## ScZr2O5Br (space group Pmmn)
r2SCAN+D4 results
formation energy from the elements: -3.5 eV atom⁻¹

## tetragonal MgHfN2 (space group #141)
r2SCAN+rVV10 results
formation energy from the elements: -1.7 eV atom⁻¹

## tetragonal MgPd4In2Si (space group #123)
r2SCAN results
formation energy from the elements: -0.6 eV atom⁻¹

## hexagonal Na2LiP (space group #194)
r2SCAN results
formation energy from the elements: -0.6 eV atom⁻¹

## rhombohedral LuYS2 (space group #166)
r2SCAN results
formation energy from the elements: -2.2 eV atom⁻¹

## trigonal Tl2CaO2 (space group #164)
r2SCAN results
formation energy from the elements: -1.7 eV atom⁻¹

## monoclinic titanyl sulfate (TiO(SO4)) (space group #9)
r2SCAN results
formation energy from the elements: -2.2 eV atom⁻¹
experiment: TiO(SO4) (phase not stated): formation enthalpy = -1637 kJ/mol (298 K)

## Cd3Ti4S8Cl6 (space group P-3)
r2SCAN+D4 results
formation energy from the elements: -1.5 eV atom⁻¹

## TiMo3B4 (space group Amm2)
r2SCAN results
formation energy from the elements: -0.7 eV atom⁻¹

## rhombohedral InBN2 (space group #166)
HSE06 results
formation energy from the elements: -0.3 eV atom⁻¹

## tetragonal Pt4CdInSi (space group #123)
PBEsol results
formation energy from the elements: -0.5 eV atom⁻¹

## Ba2Cu2HgO4 (space group C2/m)
r2SCAN results
formation energy from the elements: -1.6 eV atom⁻¹

## weberite-type Sm3NbO7 (space group #20)
r2SCAN results
formation energy from the elements: -3.6 eV atom⁻¹

## tetragonal KNa2In2As3 (space group #115)
r2SCAN results
formation energy from the elements: -0.5 eV atom⁻¹

## hexagonal lithium phosphide
r2SCAN+rVV10 results
formation energy from the elements: -0.8 eV atom⁻¹

## orthorhombic scandium oxybromide (ScOBr) (space group #59)
rev-vdW-DF2 results
formation energy from the elements: -2.9 eV atom⁻¹

## orthorhombic Ni6HgIn5 (space group #47)
r2SCAN+rVV10 results
formation energy from the elements: -0.2 eV atom⁻¹

## LiNbO3-type magnesium metastannate
HSE06 results
formation energy from the elements: -2.1 eV atom⁻¹

## cubic CaYHg2 (space group #225)
r2SCAN results
formation energy from the elements: -0.6 eV atom⁻¹

## tetragonal K2Zn2O(SO4)2 (space group #79)
r2SCAN+rVV10 results
formation energy from the elements: -1.8 eV atom⁻¹

## hexagonal AcCdSb (space group #194)
r2SCAN results
formation energy from the elements: -0.7 eV atom⁻¹

## LaNb3Pb (space group P4/nmm)
r2SCAN results
formation energy from the elements: -0.2 eV atom⁻¹

## triclinic Rb2GaCrI6 (space group #2)
r2SCAN results
formation energy from the elements: -1.0 eV atom⁻¹

## TaSe2 (space group Fd-3m)
r2SCAN results
formation energy from the elements: -0.9 eV atom⁻¹